DFT results

hexagonal La2O3 (space group P-3m1), Sn on La's site, charge 0, spin 1/2, about C3v symmetry, nucleus: La with 7 O at 2.35 to 2.78 Å, 6.43 Å from the atom with the most spin; DD-PBE0 on HSE06 geometries (remark: this charge is never the stable one; the isotropic part lacks core polarization); isotropic HFCC for lanthanum-139 8.42 MHz; axial component T of the ¹³⁹La A-tensor (A∥ = a_iso + 2T) 0.26 MHz